Calculated properties

At the r2SCAN meta-GGA level, Ba8PdAg2 [C2/m, monoclinic] shows a shear modulus μ of 5.6 GPa, a modulus of elasticity in tension of 14.6 GPa, a Poisson's ratio ν of 0.32, a crystallographic density D_x of 4.21 g/cm3, a bulk modulus −V(∂P/∂V) of 13.2 GPa and a universal anisotropy of 0.85.
At the r2SCAN meta-GGA level, Ca3Pt2 [P-3m1, trigonal] shows a mean Bader atomic volume of calcium of 15.0 Å³ and a mean Bader atomic volume of platinum of 40.0 Å³.
At the r²SCAN+rVV10 level, ordered SnTe0.75S0.25 [R-3m, rhombohedral] shows a real part of the dielectric function at 633 nm of -4.9 and an imaginary relative permittivity (2nk) at 633 nm of 50.
At the r2SCAN meta-GGA level, half-Heusler ZrNiGe shows a second-order elastic constant C11 of 269 GPa, a second-order elastic constant C12 of 90.0 GPa and a second-order elastic constant C44 of 87.4 GPa.
According to r²SCAN+rVV10, ordered Mg0.5Zn0.5Se [I-42d, tetragonal] has a first-order pressure coefficient of the electronic gap of 76.6 meV/GPa, a theoretical derivative of the band gap with respect to ln V of -4.49 eV, a theoretical hydrostatic deformation potential of the lowest direct gap (dE/d ln V) of -4.49 eV and a bulk modulus −V(∂P/∂V) of 58.6 GPa.
According to r2SCAN meta-GGA, Ca3La2Ir2 [C2/m, monoclinic] has a second-order elastic constant C46 of -4.2 GPa.
At the r2SCAN meta-GGA level, In5Te [Cm] shows a ⟨q_Bader⟩(In) of 0.14 e and a ⟨q_Bader⟩(Te) of -0.72 e.
According to r²SCAN+rVV10, Ca2RhBi2 [C2/m, monoclinic] has a partial DOS of Ca 3d states at E_F per eV and Ca atom of 0.35, a partial DOS of Rh 4d states at E_F per eV and Rh atom of 0.83, a partial DOS of Bi 6s states at E_F per eV and Bi atom of 0.038 and a partial DOS of Bi 6p states at E_F per eV and Bi atom of 0.51.